Calculated properties

Within r2SCAN, Pd4Au3Ag2Sn3 (space group P-3m1) (+2.4% biaxial strain in the (11-20) plane) is found to have a unit-cell edge length a of 4.681 Å, a c-axis lattice parameter of 11.69 Å, a crystallographic density Dx of 12.21 g cm⁻³, an average nearest-neighbor distance of 2.764 Å, a shortest Ag nearest-neighbour distance of 2.795 Å and a maximum distance from Ag to its first-shell neighbors of 3.342 Å.